Simulation summary

CrTaHf [Imma] by PBEsol → computed energy gap 0.00 eV